[r2SCAN+rVV10] ordered W₀.₅Mo₀.₅Se₂ [R3m], P_Se (site 4 of 4), 1 in 16: lattice constant a = 3.312 Å, unit cell dimension c = 38.53 Å, average distance from the impurity site to the 3 nearest atoms = 2.401 Å, per-atom volume change ΔV/V0 = -1.689 %